At the DFT-r2SCAN level, Zn3Sr3Ba (space group R-3m, #166) shows a site moments (Ba) of 0.05 μB.